## LaN (210) surface (P4/nmm)
r2SCAN+rVV10 results
surface energy: 1.08 J/m^2

## CaSiAs2 (I-42d), (103) surface
r2SCAN+rVV10 results
surface energy: 0.82 J/m^2

## Sr$_{2}$Th$_{3}$Si$_{3}$C (11$\bar{2}$0) surface (P6$_{3}$/mcm)
r²SCAN results
surface energy: 1.03 J/m^2

## Cs$_{2}$PdAuI$_{5}$ (101) surface (P4/mmm)
r²SCAN results
remark: perhaps lowered by a distortion
surface energy: 0.05 J/m^2

## CsVO$_{2}$Cl$_{2}$ (211) surface (Pnma)
r2SCAN+rVV10 results
surface energy: 0.24 J/m^2

## Li6Ga5N7 (R3m), (11-20) surface
r²SCAN results
surface energy: 1.31 J/m^2

## MnPd$_{3}$ (30$\bar{3}$1) surface (P6$_{3}$/mmc)
r²SCAN results
surface energy: 1.59 J/m^2

## Rh$_{11}$PdIn$_{20}$Ga$_{4}$Te$_{4}$ (100) surface (Amm2)
r²SCAN results
surface energy: 0.94 J/m^2

## AcWO$_{4}$Cl (101) surface (P2$_{1}$/c)
r²SCAN results
remark: perhaps lowered by a distortion
surface energy: 0.54 J/m^2

## Mo$_{3}$Te$_{4}$ (2$\bar{1}$$\bar{1}$3) surface (R$\bar{3}$)
r2SCAN+rVV10 results
surface energy: 0.55 J/m^2

## Ti$_{2}$TaC$_{2}$N (10$\bar{1}$3) surface (P6$_{3}$/mmc)
r²SCAN results
surface energy: 2.81 J/m^2

## Zn$_{2}$Sc$_{3}$In$_{5}$Sn$_{2}$O$_{18}$ (01$\bar{1}$) surface (P$\bar{1}$)
r²SCAN results
surface energy: 1.19 J/m^2